First-principles data

With r2SCAN meta-GGA, we obtain for the neutral As vacancy (V_As) (site 1 of 2) in Ga₄N₃As [Pm] (supercell of 32 atoms) a density of states within about 0.4 eV of the Fermi level of 0.065 states/eV per atom.
Calculations on Ta₆NbMo [Cmmm] with DFT (PBEsol) yield a density of states within about 0.4 eV of the Fermi level of 1.224 states/eV per atom.
Calculations on In substituting for Sn in CaLa2CSn [P2/m] (1 in 6) with DFT-LDA yield a density of states within about 0.4 eV of the Fermi level of 0.536 states/eV per atom.
With HSE06 hybrid DFT, we obtain for a Zn-for-Pt substitution (Zn_Pt) (site 1 of 4) in WPt₉In₂ [P4/mmm] (5.56% Zn doping) a density of states within about 0.4 eV of the Fermi level of 0.347 states/eV per atom.
With DFT (PBEsol), we obtain for TiCu₇Al₅ [C2] a density of states within about 0.4 eV of the Fermi level of 0.372 states/eV per atom.
With mBEEF, we obtain for Ti₃MoSi₄ [Cmc2₁] a density of states within about 0.4 eV of the Fermi level of 0.561 states/eV per atom.
Calculations on a Ru-for-Fe substitution (Ru_Fe) in NbFeB₄ [P6/mmm] (substitution level 1/4) with DFT (PBEsol) yield a density of states within about 0.4 eV of the Fermi level of 0.375 states/eV per atom.
Calculations on a Sn-for-Ir substitution (Sn_Ir) in A15 Nb₃Ir (substitution level 1/8) with HISS yield a density of states within about 0.4 eV of the Fermi level of 0.527 states/eV per atom.
Calculations on the neutral Al vacancy (V_Al) in YCuAl [P6̄2m] (supercell of 27 atoms) with r2SCAN meta-GGA yield a density of states within about 0.4 eV of the Fermi level of 0.533 states/eV per atom.
With DFT (PBEsol), we obtain for rhombohedral barium bismuthate a density of states within about 0.4 eV of the Fermi level of 0.077 states/eV per atom.
With HISS, we obtain for neutral antisite P on the Au sublattice (P_Au) in La₂Pd₃AuP₄ [P4̄m2] (supercell of 40 atoms) a density of states within about 0.4 eV of the Fermi level of 0.257 states/eV per atom.
Calculations on Re substituting for Sc in rock-salt ScSe [Fm-3m] (12.5% Re) with r2SCAN meta-GGA yield a density of states within about 0.4 eV of the Fermi level of 0.458 states/eV per atom.